With r²SCAN+SOC, we obtain for Ag₅Sn [#155] a calculated bandgap of 0.00 eV.
Calculations on a (112̄0) slab of In₃Te₂ [#166] (8.6 Å film) with HSE06 yield a calculated bandgap of 0.00 eV.
Calculations on ordered Si₀.₅Sn₀.₅ [#53] with HSEsol+SOC yield a calculated bandgap of 0.00 eV.
With HISS, we obtain for HfCoSi [#129] a calculated bandgap of 0.00 eV.